Simulation summary

We ran r²SCAN on the (11-24) surface of EuYIn in P63/mmc and found that its electron work function is 3.09 eV.
When Ba2LuO4 in I4/mmm is calculated with r²SCAN, the maximum local moment m_max is 0.26 Bohr magnetons, the magnetisation μ_0M is 0.10 T, the spin polarization ratio at the Fermi energy (absolute value) is 96 % and the energy by which FM order is favored over the best competing order is 7 meV per magnetic atom.
We ran r²SCAN on Sr7Pb3N2 in Cmmm and found that its ΔH_f is -0.79 eV/atom.
When AgCd2InS4 in Cm is calculated with r2SCAN+rVV10, the shear modulus G is 14 GPa and the E is 40 GPa.
When GdCd5 in Cmmm is calculated with r²SCAN, the compression modulus is 58 GPa.
When murdochite-type Ni6MnO8 is calculated with r2SCAN+U, with HSE06's ε∞, the ε(0) is 10.6.
We ran r2SCAN+U on Cr8WMo7F48 in R-3 (remark: the magnetic order is undecided) and found that its maximum local moment m_max is 2.38 Bohr magnetons, its magnetisation μ_0M is 0.00 T and its energy by which FM order is favored over the best competing order is -7 meV per magnetic atom.
When ordered Sn0.125Si0.875 in P-43m is calculated with r²SCAN, the shear modulus G is 60 GPa and the E is 145 GPa.
When MgV4O9 in P4/n is calculated with r2SCAN+U, the net magnetization is 0.00 μB/atom.
We ran r²SCAN on Y16MgRu15O48 in P-1 (remark: the magnetic order is undecided) and found that its maximum local moment m_max is 0.77 Bohr magnetons, its magnetisation μ_0M is 0.20 T and its energy by which FM order is favored over the best competing order is 2 meV per magnetic atom.
When Y2CI2 in P-3m1 is calculated with r2SCAN+rVV10, the compression modulus is 39 GPa.
When the (10-1) surface of Ba2SiSe4 in P21/m is calculated with r²SCAN, the surface energy is 0.25 J m⁻².
We ran r²SCAN on a ThMn2Si2(112) slab in I4/mmm and found that its surface energy is 1.58 J m⁻².
When NiGe(BO3)2 in R-3 is calculated with HSE, the ΔH_f is -2.07 eV/atom.
When NiBe3 in I4/mmm is calculated with r²SCAN, the lowest energy change on exchanging the positions of two dissimilar atoms is 1.02 eV.
When AlTi3N4 in Pm-3m is calculated with r²SCAN, the net magnetization is 0.00 μB/atom.